Calculated properties

According to DFT (r2SCAN), Ti8N11 (titanium nitride) in C2/m has a V/N of 11 Å³ per atom. At the DFT (r2SCAN) level, MgCuZn intermetallic in Imma shows a total magnetic moment per atom of 0.0 Bohr magnetons per atom. According to r2SCAN with spin-orbit coupling, K3Na2In4I9 (potassium sodium indium iodide) in I4/mmm has an E_inv (r2SCAN, negative for inverted bands) of 1.56 eV. According to DFT (r2SCAN), Li2ScSiN3 in C2/m (NM calculation) has a ΔHf of -1.2 eV per atom. According to r2SCAN+rVV10, Li2Cd3SnP4 (lithium cadmium tin phosphide) in I-42m has a donor level depth EC − ED (hydrogenic model) of 4.6 meV, an effective Bohr radius of a hydrogenic donor of 97.2 Å and a total (electronic + ionic) dielectric constant ε0 for screening of a point charge of 16.0. At the DD-RSH-CAM with spin-orbit coupling level, BaSrMg4N4 (barium strontium magnesium nitride) in P-3m1 shows a computed bandgap energy of 2.4 eV. At the DFT (r2SCAN) level, the (100) face of SrSnTe2 (strontium tin telluride) in Fd-3m shows a surface energy σ of 0.2 J/m2. According to DFT (r2SCAN), the (001) face of MnAl2Ge (manganese aluminum germanide) in P4/nmm has a surface energy σ of 0.9 J/m2. According to DFT (r2SCAN), the (151) face of MoGa2 intermetallic in Cmcm has a workfunction of 4.5 eV. At the DFT (r2SCAN) level, a MgZnSiO4(100) slab in Pnma shows an ionization energy of 6.5 eV. At the r2SCAN+rVV10 level, HgCd2F6 (mercury cadmium fluoride) in Immm shows a computed direct band gap of 2.59 eV. According to r2SCAN+rVV10, Li3GeS in R-3m has a ρ of 2.56 g cm⁻³, a signed distance to the hull of all other phases (positive above) of 39 meV/atom and an E_coh per atom of 3.39 eV per atom.